First-principles data

RuAuBi₂O₆ [R3] was studied in GGA-PBEsol, where its heat of formation equals -0.85 eV/atom. Within vdW-DF-cx, Pd₃B [P6₃22] is found to have a heat of formation of -0.24 eV/atom. BaSrSi [F-43m] was studied in r²SCAN, where its heat of formation equals -0.42 eV/atom. RhZnAl₄ [I4₁/amd] was studied in DFT-LDA, where its heat of formation equals -0.39 eV/atom. Within GGA-PBEsol, MnNi₃Ga₂ [P3̄m1] is found to have a heat of formation of -0.33 eV/atom. Ba₂TlInSb₂ [Cm] was studied in GGA-PBEsol, where its heat of formation equals -0.68 eV/atom. Within HSE, KPtF6 [R-3] (remark: doubtful: it includes the strain energy of another functional's geometry) is found to have a heat of formation of -1.70 eV/atom. Within r2SCAN+SOC, TlHfS₂Cl [P2₁/m] is found to have a heat of formation of -1.53 eV/atom. In₂SeMoO₈ [Cmmm] was studied in r²SCAN, where its heat of formation equals -1.50 eV/atom. Within DFT-LDA, PtNiCoAl₃ [P4mm] is found to have a heat of formation of -0.78 eV/atom. Within GGA-PBEsol, Mg₂Rh [I4/mcm] is found to have a heat of formation of -0.33 eV/atom. MgZrIrAl [F-43m] was studied in SG4, where its heat of formation equals -0.64 eV/atom. LaNbO4 [C2/m] was studied in MACE-MPA-0 (machine-learned potential), where its heat of formation equals -3.16 eV/atom. Within DFT-LDA, Ta₂WVS₈ [Pmm2] (remark: doubtful: it includes the strain energy of another functional's geometry) is found to have a heat of formation of -1.10 eV/atom. Within GGA-PBEsol, Cd₄SSe₂Te [Cm] is found to have a heat of formation of -0.53 eV/atom. SrPdBi₂O₆ [R3] was studied in AM05 (remark: doubtful: it includes the strain energy of another functional's geometry), where its heat of formation equals -1.21 eV/atom.